Calculations on wurtzite GaN with La on 33.3% of the cation sites ((0001) film at -1% biaxial strain, one quasi-random Ga32La16N48 cell, single domain) with DFT (PBEsol) (remark: not checked against measurements) yield a piezoelectric constant e33 of 0.68 C/m², a piezoelectric constant e31 of -1.14 C/m², a piezoelectric constant e15 of -0.78 C/m² and a piezoelectric constant e31,f of a clamped film of -1.44 C/m².
Calculations on the noncentrosymmetric orthorhombic Pca2₁ polymorph of HfO₂ ((001) film with εxx = εyy = +2% in the film plane, monodomain, index 1 for the long axis, index 3 for the polarization direction relative to fluorite) with DFT (r2SCAN) (remark: not checked against measurements) yield a piezoelectric constant e33 of -2.03 C/m², a piezoelectric constant e31 of -3.40 C/m², a piezoelectric constant e32 of -1.88 C/m², a piezoelectric constant e15 of -0.67 C/m² and a piezoelectric constant e24 of 0.40 C/m².
With DFT (PBEsol), we obtain for wurtzite-structure AlN containing 8.33 at.% calcium and 8.33 at.% germanium relative to total cations (zero stress, one Al₄₀Ca₄Ge₄N₄₈ special quasirandom structure (SQS), single-domain) (remark: not checked against measurements) a piezoelectric constant e33 of 1.50 C/m², a piezoelectric constant e31 of -0.57 C/m², a piezoelectric constant e15 of -0.39 C/m² and a piezoelectric constant e31,f of a clamped film of -1.10 C/m².
Calculations on wurtzite Al₀.₆₇Sc₀.₃₃N doped with 8.33% Y on the cation sites ((0001) thin film under 0% biaxial strain, one quasirandom Al₂₈Sc₁₆Y₄N₄₈ supercell, monodomain state) with r2SCAN+rVV10 (remark: not checked against measurements) yield a piezoelectric constant e33 of 2.60 C/m², a piezoelectric constant e31 of -0.74 C/m², a piezoelectric constant e15 of -0.28 C/m² and a piezoelectric constant e31,f of a clamped film of -2.51 C/m².
Calculations on polar orthorhombic (Pca21) ZrO₂ with Dy on 18.8% of the cation sites and compensating vacancies on 4.69% of the O sites (zero stress, single Zr₂₆Dy₆O₆₁ SQS, single domain, axis 1 ∥ long axis, axis 3 ∥ P (fluorite reference)) with DFT (PBEsol) (remark: not checked against measurements; the polar phase is strongly distorted; a more distorted form of the stress-free polar phase is lower) yield a piezoelectric constant e33 of -0.10 C/m², a piezoelectric constant e31 of 0.81 C/m², a piezoelectric constant e32 of -0.17 C/m², a piezoelectric constant e15 of 0.24 C/m² and a piezoelectric constant e24 of 0.85 C/m².
With DFT (r2SCAN), we obtain for polar orthorhombic (Pca21) HfO₂ with Y on 6.25% of the cation sites and compensating vacancies on 1.56% of the O sites (biaxially strained (-3%) (111) film, one Hf₃₀Y₂O₆₃ special quasi-random supercell, monodomain state, direction 1 the long axis and direction 3 the polar axis, with P measured from fluorite) (remark: not checked against measurements) a piezoelectric constant e33 of -1.70 C/m², a piezoelectric constant e31 of -0.91 C/m², a piezoelectric constant e32 of -1.54 C/m², a piezoelectric constant e15 of -0.08 C/m² and a piezoelectric constant e24 of 0.78 C/m².
With DFT (r2SCAN), we obtain for polar orthorhombic (Pca21) ZrO₂ with Mn on 9.38% of the cation sites and compensating vacancies on 4.69% of the O sites (zero stress, single Zr₂₉Mn₃O₆₁ SQS, single domain, axis 1 ∥ long axis, axis 3 ∥ P (fluorite reference)) (remark: not checked against measurements; a more distorted form of the stress-free polar phase is lower) a piezoelectric constant e33 of -0.57 C/m², a piezoelectric constant e31 of -0.52 C/m², a piezoelectric constant e32 of -1.07 C/m², a piezoelectric constant e15 of 0.12 C/m² and a piezoelectric constant e24 of 0.80 C/m².
Calculations on Sc/F co-substituted polar orthorhombic HfO₂, Sc at 6.25% of the cation sublattice and F at 3.12% of the anion sublattice (zero stress, single Hf₃₀Sc₂O₆₂F₂ SQS, single domain, axis 1 ∥ long axis, axis 3 ∥ P (fluorite reference)) with r2SCAN+rVV10 (remark: not checked against measurements) yield a piezoelectric constant e33 of -1.30 C/m², a piezoelectric constant e31 of -1.54 C/m², a piezoelectric constant e32 of -1.42 C/m², a piezoelectric constant e15 of -0.25 C/m² and a piezoelectric constant e24 of 0.57 C/m².